Task: estimate the PBEsol result for KLiPdCl₆ (space group P312) (biaxial ε∥ = -1.6%, (112̄0) plane).
Answer: ΔE vs. the undeformed cell 0.967 meV atom⁻¹ and mean in-plane normal stress in the tension-positive convention -0.362 GPa

Q: What does PET-MAD-S 1.6 (machine-learned potential) give for V₅Ga (space group Cmmm)?
A: The bulk modulus K is 161 GPa.

Task: estimate the PBEsol result for TiPtAl₅ (space group P4/mmm).
Answer: atomic volume 16.2 Å³ per atom

Task: estimate the r2SCAN result for CrNi5 (space group F-43m) (remark: not the ground state).
Answer: lowest ω_opt(Γ) (< 0 if imaginary) -29.80 cm^-1

Task: estimate the PBEsol result for NiPt₅Fe₂ (space group I4/mmm) (biaxial ε∥ = -3.6%, (001) plane) (remark: without LO-TO splitting).
Answer: highest optical phonon frequency at Γ 252 cm^-1

Task: estimate the HSE06 result for BaCu₂S₂ (space group I4₁/amd) (biaxial ε∥ = -2%, (001) plane).
Answer: calculated smallest direct gap 2.694 eV
Experiment gives unstrained BaCu2S2 (α, Pnma) a band gap of 2.3 eV.

Task: estimate the HSE06 result for ZrOTe (space group P4/nmm).
Answer: calculated smallest direct gap 1.642 eV

Task: estimate the PET-OMAD-S (machine-learned potential) result for Hf₂TaNbGe₂ (space group Immm) (+1.5% shear deformation between [001] and [010]).
Answer: ΔE vs. the undeformed cell 0.722 meV atom⁻¹ and tangential stress 0.875 GPa

Task: estimate the PBEsol result for KInC₂O₆ (space group R3̄).
Answer: calculated smallest direct gap 4.118 eV

Q: What does LDA give for MgAl₂Se₄ (space group I4̄2m) (biaxial ε∥ = +3%, (001) plane) (remark: without LO-TO splitting)?
A: The highest optical phonon frequency at Γ is 394 cm^-1.

Task: estimate the PBEsol result for CsBaF₃ (space group R3c) (remark: without LO-TO splitting).
Answer: highest optical phonon frequency at Γ 373 cm^-1

Task: estimate the SevenNet-0 (machine-learned potential) result for Sn₂AsS (space group R3̄m).
Answer: GH 21.64 GPa, Young's modulus (Voigt–Reuss–Hill average) 55.82 GPa, elastic stiffness constant C11 74.04 GPa, elastic stiffness constant C12 28.40 GPa, elastic stiffness constant C13 35.19 GPa and elastic stiffness constant C33 55.09 GPa

Task: estimate the PBEsol result for PdTeO₄ (space group C2/c).
Answer: atomic volume 16.1 Å³ per atom

Q: What does r2SCAN give for AgBS₂ (space group I4̄2d)?
A: The GH is 24.88 GPa, the Young's modulus (Voigt–Reuss–Hill average) is 68.88 GPa, the elastic stiffness constant C11 is 151.5 GPa, the elastic stiffness constant C12 is 81.47 GPa, the elastic stiffness constant C13 is 82.66 GPa and the elastic stiffness constant C33 is 110.5 GPa.

Task: estimate the HSE06 result for NbMoN (space group P4/nmm) (+2% biaxial strain in the (001) plane, other dimensions held).
Answer: calculated Eg 0.00 eV

Task: estimate the r2SCAN result for Cu₂InBTe₃Se (space group P1).
Answer: harmonic mean of the directional hole effective masses 0.224 m0, largest normal-mode wavenumber at the simulation cell's Brillouin-zone center 491.6 cm^-1 and mixing enthalpy with respect to I4̄ Cu₂InBSe₄ and I4̄ Cu₂InBTe₄ 12.57 meV atom⁻¹

Task: estimate the evGW0@r²SCAN result for InGa2BP4 (space group R3m).
Answer: calculated smallest direct gap 0.950 eV

Q: What does PBEsol give for 27R-SiC (+2% [0001] uniaxial strain)?
A: The static k value is 10.7.
When unstrained SiC (6H, P63mc) is measured, the static permittivity is 9.7.

Task: estimate the CAM-B3LYP result for BeHg₂ZnS₄ (space group P3m1).
Answer: calculated Eg 4.00 eV

Task: estimate the HSE06 result for BaCo₂F₆ (space group P3̄1m) (+1.6% [112̄0] uniaxial strain).
Answer: net spin moment 0.67 μB per atom

Q: What does rVV10 give for Ca₂Fe₃CoSi₄ (space group C222)?
A: The net spin moment is 0.12 μB per atom.

Q: What does MS-PBEl give for Ba₂CuZn (space group R3m)?
A: The N(E) within ~0.2 eV of EF is 0.842 states/eV per atom and the ⟨vF⟩ is 3.844 10⁵ m/s.

Q: What does PBEsol give for Zr₂ZnSi (space group P4/mmm) (remark: without LO-TO splitting)?
A: The highest optical phonon frequency at Γ is 339 cm^-1.

Task: estimate the PBEsol result for Zn6SeTe5 (space group R3).
Answer: harmonic mean of the directional hole effective masses 0.225 m0, GH 24.25 GPa, Young's modulus (Voigt–Reuss–Hill average) 62.95 GPa, elastic stiffness constant C11 86.54 GPa and elastic stiffness constant C12 38.60 GPa